Calculated properties

B5N2SbPAs in Cm was studied in DFT (r2SCAN), where its mean interatomic distance between phosphorus and its 4 nearest neighbouring atoms equals 1.973 Å and its mean interatomic distance between antimony and its 4 nearest neighbouring atoms equals 2.190 Å.

Cu4Ag2AsPS8 in Pm, no. 6 was studied in hybrid DFT (HSE06), where its mean interatomic distance between phosphorus and its 4 nearest neighbouring atoms equals 2.068 Å and its mean interatomic distance between arsenic and its 4 nearest neighbouring atoms equals 2.196 Å.

AlIn3N2SbP in Cm, no. 8 was studied in DFT (PBEsol), where its mean interatomic distance between phosphorus and its 4 nearest neighbouring atoms equals 2.491 Å and its mean interatomic distance between antimony and its 4 nearest neighbouring atoms equals 2.638 Å.